We ran r2SCAN on As2BaPd2Pt (I4/mmm) and found that its As 4s orbital occupancy per atom is 1.6, its centre of gravity of the occupied As 4s states with respect to the Fermi energy is -11.94 eV, its As 4p orbital occupancy per atom is 3.7 and its centre of gravity of the occupied As 4p states with respect to the Fermi energy is -4.07 eV.